With HSE06, we obtain for the (010) surface of Ca2MgWO6 (space group P21/c) (5.6 Å film) an ionization energy of 6.0 eV.

With rVV10, we obtain for an atomically thin sheet of Hf$_{2}$S$_{3}$Se (space group Pm) (2-layer-thick film) an ionization energy of 6.1 eV.

With HSE06, we obtain for the Ag$_{2}$GaBS$_{4}$(100) surface (space group I$\bar{4}$) (11.0 Å slab) an ionization energy of 6.3 eV.

Calculations on the (001) surface of InAlTe3 (space group P21/c) (11.1 Å film) with HSE06 yield an ionization energy of 5.7 eV.

Calculations on the K$_{2}$Pd$_{3}$Te$_{4}$(001) surface (space group Fmmm) (20.2 Å slab) with r²SCAN+SOC yield an ionization energy of 3.7 eV.

Calculations on an atomically thin sheet of YPSe$_{4}$ (space group P$\bar{1}$) (2-layer-thick film) with HLE17 yield an ionization energy of 7.3 eV.

Calculations on the Cs$_{2}$RuO$_{2}$Cl$_{4}$(101) surface (space group I4/mmm) (11.6 Å slab) with r²SCAN+rVV10 yield an ionization energy of 6.3 eV.

With r2SCAN, we obtain for the HfSbTe(100) surface (space group Immm) (3.8 Å slab) an ionization energy of 4.5 eV.

Calculations on the CdZn$_{2}$SSe$_{2}$(100) surface (space group I$\bar{4}$m2) (8.0 Å slab) with r²SCAN+D4 yield an ionization energy of 5.9 eV.

Calculations on the Al$_{2}$GeSe(110) surface (space group I$\bar{4}$2d) (4.1 Å slab) with LDA yield an ionization energy of 5.4 eV.

With r2SCAN, we obtain for the (001) facet of barium metastannate (BaSnO$_{3}$) (space group C2/c) (11.0 Å slab) an ionization energy of 4.8 eV. In the lab, BaSnO3 (Pm-3m) shows an ionisation energy of 7.01 eV.

With r²SCAN+D3(BJ), we obtain for an atomically thin sheet of Sc$_{2}$S$_{2}$BrI (space group Pmm2) (layer number N = 1) (remark: doubtful) an ionization energy of 6.5 eV.

With HISS+SOC, we obtain for a sheet of Zr2Se3Te (space group Cc) (1 layer) an ionization energy of 5.7 eV.

Calculations on the (100) facet of barium cobaltate (BaCoO$_{3}$) (space group Cmcm) (5.7 Å slab) with r2SCAN yield an ionization energy of 3.7 eV.

Calculations on a thin (101)-oriented layer of Sr$_{2}$Sb$_{2}$Te (slab thickness of about 12 Å, surface indexed in the ordered cell) with HSE06 yield an ionization energy of 2.7 eV.

With r2SCAN, we obtain for the InScN$_{2}$(010) surface (space group Pmc2$_{1}$) (18.3 Å slab) an ionization energy of 5.3 eV.

Calculations on an atomically thin sheet of zirconium(IV) fluoride (ZrF$_{4}$) with HSEsol yield an ionization energy of 11.6 eV.

With HSE06, we obtain for the scheelite-type LiBiF$_{4}$(101) surface (4.8 Å slab) an ionization energy of 8.2 eV.

With r2SCAN, we obtain for the Ba$_{2}$Cu$_{2}$O$_{3}$(100) surface (space group C2/m) (6.5 Å slab) an ionization energy of 3.4 eV.

With HISS, we obtain for a sheet of Ga2TeS (space group C2/m) (2 layers) an ionization energy of 6.0 eV.

With r²SCAN+D4, we obtain for a sheet of Sb2SSeTe (space group Cm) (1 layer) (remark: doubtful) an ionization energy of 5.6 eV.

With HLE17, we obtain for the Ge$_{2}$Si(001) surface (space group P2$_{1}$) (H-terminated 11.7 Å slab) an ionization energy of 6.3 eV.

Calculations on the (110) surface of RbCl2F (space group P4/mmm) (16.8 Å film) with vdW-DF3-opt1 yield an ionization energy of 6.3 eV.

Calculations on the BiInSe$_{3}$(010) surface (space group Pnma) (6.1 Å slab) with HSE12s (remark: doubtful: the step to a band edge, which was taken from another method's bands, may not hold here) yield an ionization energy of 6.0 eV.

Calculations on the Ga$_{5}$PAs$_{3}$Sb(010) surface (space group Imm2) (8.1 Å slab) with LDA yield an ionization energy of 4.8 eV.

With r²SCAN+D3(BJ), we obtain for an atomically thin sheet of PtSSe (space group Cm) (layer number N = 1) (remark: doubtful) an ionization energy of 6.0 eV.

With AM05, we obtain for neutral antisite Pd on the Se sublattice in a sheet of palladium(II) selenite (PdSeO$_{3}$) (40 atoms per supercell) (remark: doubtful) an ionization energy of 5.0 eV.

With r²SCAN+rVV10, we obtain for the (010) surface of α-PbO2 (space group Pbcn) (5.9 Å film) an ionization energy of 7.7 eV.

Calculations on the In$_{5}$N$_{2}$PAs$_{2}$(100) surface (space group Imm2) (5.9 Å slab) with PBEsol yield an ionization energy of 4.9 eV.

Calculations on the Fr$_{2}$TaOCl$_{5}$(100) surface (space group I4mm) (3.5 Å slab) with HSE06 yield an ionization energy of 7.3 eV.

Calculations on the In$_{2}$PSb(010) surface (space group Cm) (10.9 Å slab) with LDA yield an ionization energy of 4.9 eV.

With r²SCAN+D4, we obtain for an atomically thin sheet of LiTlCl$_{4}$ (space group C2/m) (3-layer-thick film) an ionization energy of 8.4 eV.